DFT results

Q: What does DFT-r2SCAN give for Sc6PN2S3 in C2/m?
A: The nearest neighbours (Sc–N) is 2.24 Å, the nearest neighbours (Sc–P) is 2.51 Å and the nearest neighbours (Sc–S) is 2.52 Å.

Q: What does DFT-r2SCAN give for Au2Y3 in P4/mbm?
A: The nearest neighbours (Y–Au) is 3.03 Å.

Task: estimate the r²SCAN+rVV10 result for Br10La6Tc in P-1.
Answer: nearest neighbours (La–Tc) 2.79 Å and nearest neighbours (La–Br) 2.96 Å

Q: What does r²SCAN+U give for In2GaVO6 in R3?
A: The nearest neighbours (Ga–O) is 1.95 Å, the nearest neighbours (V–O) is 1.99 Å and the nearest neighbours (In–O) is 2.11 Å.

Task: estimate the r²SCAN+rVV10 result for FN2Tl in Cm.
Answer: nearest neighbours (N–N) 1.09 Å and nearest neighbours (Tl–F) 2.45 Å

Task: estimate the r²SCAN+rVV10 result for K2Te3V in P-1.
Answer: nearest neighbours (V–Te) 2.49 Å and nearest neighbours (K–Te) 3.46 Å

Task: estimate the DFT-r2SCAN result for La3Ni2Sn2 in Immm.
Answer: nearest neighbours (Ni–Ni) 2.35 Å, nearest neighbours (Ni–Sn) 2.65 Å, nearest neighbours (La–Ni) 2.98 Å and nearest neighbours (La–Sn) 3.27 Å

Q: What does DFT-r2SCAN give for Na2CeCrSe4 in P2/m?
A: The nearest neighbours (Cr–Se) is 2.68 Å, the nearest neighbours (Ce–Se) is 2.90 Å and the nearest neighbours (Na–Se) is 2.92 Å.

Task: estimate the DFT-r2SCAN result for Ag2MgPd2 in C2/m.
Answer: nearest neighbours (Ag–Ag) 2.77 Å and nearest neighbours (Mg–Pd) 2.78 Å

Task: estimate the r²SCAN+U result for F6Fr2Mn in Fm-3m.
Answer: nearest neighbours (Mn–F) 1.82 Å and nearest neighbours (Fr–F) 3.27 Å

Q: What does r²SCAN+rVV10 give for AlCl4 in C2/m?
A: The nearest neighbours (Cl–Cl) is 1.99 Å and the nearest neighbours (Al–Cl) is 2.32 Å.

Q: What does r²SCAN+rVV10 give for KRbTe in F-43m?
A: The nearest neighbours (K–Te) is 3.60 Å and the nearest neighbours (Rb–Te) is 3.60 Å.

Task: estimate the r²SCAN+rVV10 result for kapellasite (Cl2Cu3H6O6Zn).
Answer: nearest neighbours (O–H) 0.98 Å, nearest neighbours (Cu–O) 1.96 Å, nearest neighbours (Zn–O) 2.11 Å and nearest neighbours (H–Cl) 2.27 Å

Task: estimate the DFT-r2SCAN result for strontiohurlbutite (Be2O8P2Sr).
Answer: nearest neighbours (P–O) 1.52 Å, nearest neighbours (Be–O) 1.59 Å and nearest neighbours (Sr–O) 2.56 Å

Q: What does r²SCAN+rVV10 give for Se3YYb in Cmcm?
A: The nearest neighbours (Yb–Se) is 2.74 Å and the nearest neighbours (Y–Se) is 2.83 Å.

Q: What does DFT-r2SCAN give for MgNi3P4Rh3 in P-6m2?
A: The nearest neighbours (Ni–P) is 2.20 Å, the nearest neighbours (Rh–P) is 2.32 Å and the nearest neighbours (Mg–P) is 2.74 Å.

Task: estimate the r²SCAN+rVV10 result for GaPS2Se2 in C2.
Answer: nearest neighbours (P–S) 2.06 Å, nearest neighbours (P–Se) 2.21 Å and nearest neighbours (Ga–S) 2.31 Å

Q: What does r²SCAN+rVV10 give for MnPuSe3Tl in Cmcm?
A: The nearest neighbours (Mn–Se) is 2.48 Å, the nearest neighbours (Pu–Se) is 2.92 Å and the nearest neighbours (Tl–Se) is 3.36 Å.

Q: What does DFT-r2SCAN give for NiScZn in P-62m?
A: The nearest neighbours (Ni–Zn) is 2.45 Å and the nearest neighbours (Sc–Ni) is 2.70 Å.

Task: estimate the r²SCAN+U result for CuFeO8P2Rb in P21/c.
Answer: nearest neighbours (P–O) 1.51 Å, nearest neighbours (Cu–O) 1.92 Å, nearest neighbours (Fe–O) 1.95 Å and nearest neighbours (Rb–O) 2.89 Å

Task: estimate the DFT-r2SCAN result for Rh3SiY4 in Pmm2.
Answer: nearest neighbours (Rh–Si) 2.51 Å, nearest neighbours (Rh–Rh) 2.75 Å and nearest neighbours (Y–Rh) 2.87 Å

Task: estimate the r²SCAN+rVV10 result for KNaBi2Cl8 in P2/m.
Answer: nearest neighbours (Bi–Cl) 2.66 Å, nearest neighbours (Na–Cl) 2.73 Å and nearest neighbours (K–Cl) 2.99 Å

Q: What does DFT-r2SCAN give for K4O12W3Zn in P-1?
A: The nearest neighbours (W–O) is 1.76 Å, the nearest neighbours (Zn–O) is 1.93 Å and the nearest neighbours (K–O) is 2.62 Å.

Task: estimate the DFT-r2SCAN result for MnRh6Sc in P4/mmm.
Answer: nearest neighbours (Rh–Rh) 2.66 Å, nearest neighbours (Mn–Rh) 2.69 Å and nearest neighbours (Sc–Rh) 2.73 Å